DFT results

Cu (space group Fm-3m, #225), 6-atom triangular copper adislands on the (111) face, unreconstructed, one layer high on the crystal's own sites, 6×6 cell, one bounded by A steps (square microfacets) and one by B steps (triangular microfacets) | PBEsol (remark: not checked against measurements; includes the corners and the periodic images) | energy of the A-step island minus the B-step island's 66.0 meV | energy of the A-step island minus the B-step island's (per atomic spacing of perimeter) 6.3 meV